Hg2ZnSTe2 [Cm, No. 8], neutral missing Hg atom (site 1 of 4), supercell of 36 atoms | PBEsol | mean outward shift of the defect site's first shell of neighbours -0.316 Å | largest shift of a host atom 0.417 Å
NaBaTa2O6 (sodium barium tantalum oxide) [Cmmm, No. 65], neutral Na-on-Ta antisite, 30 atoms per supercell, pure elements as reference | PBEsol | formation energy 4.58 eV
intermetallic SrGaBi [Pnma, No. 62], neutral Ga-on-Bi antisite, supercell of 24 atoms | r²SCAN+SOC | density of states within about 0.4 eV of the Fermi level 0.267 states/eV per atom
Nb2RhS6 (niobium rhodium sulfide), 2D sheet | rev-vdW-DF2 | density of states within about 0.4 eV of the Fermi level 0.393 states/eV per atom
intermetallic Y2ZnIn [Fm-3m, No. 225], (110) surface, thickness t = 10.3 Å | r²SCAN+SOC (remark: doubtful) | density of states within about 0.2 eV of the Fermi level 0.875 states/eV per atom
TaIr5 [Cmmm] | vdW-DF-cx | density of states within about 0.2 eV of the Fermi level 0.607 states/eV per atom
La8SbPTe6 [C2/m, No. 12] | TM (remark: doubtful: it includes the strain energy of another functional's geometry) | formation energy -1.63 eV/atom
Pt3TeSe5 [Cm, No. 8] | r²SCAN+D3(BJ) | formation energy -0.43 eV/atom
Zr3Ti2N5 (zirconium titanium nitride) [C2/m, No. 12], substitutional W impurity at the Zr site (site 1 of 2), 1 out of 15 | HSE06 | substitution energy 3.73 eV
intermetallic TaNb3Mo4 [Pmmm, No. 47], neutral missing Nb atom (site 1 of 2), 32 atoms per supercell, pure elements as reference | PET-OMAD-S (machine-learned potential) | formation energy 4.46 eV
RhZnSb (rhodium zinc antimonide) [F-43m, No. 216], (110) surface, thickness t = 12.8 Å | LDA | density of states within about 0.2 eV of the Fermi level 0.572 states/eV per atom
Ti4P3 [I-43d], As substituting for P, 1 in 12 | r2SCAN | lattice constant a 7.433 Å | mean distance from the doped site to its 8 nearest neighbours 2.624 Å | change in volume per atom 0.870 %
Tl2ZnF4 (thallium zinc fluoride) [I4/mmm, No. 139] | LDA | formation energy -2.10 eV/atom
Ag3Te2 [P2], Au substituting for Ag (10-fold site), 1 in 18 | vdW-DF3-opt2 (remark: doubtful: it includes the strain energy of another functional's geometry) | substitution energy 0.15 eV
intermetallic TaPt3Ni [C2/c, No. 15], (110) surface, thickness t = 8.5 Å | r2SCAN | density of states within about 0.2 eV of the Fermi level 0.876 states/eV per atom
BaMnCoP2 (barium manganese cobalt phosphide) [I-4m2, No. 119] | r²SCAN+rVV10 | calculated band gap 0.00 eV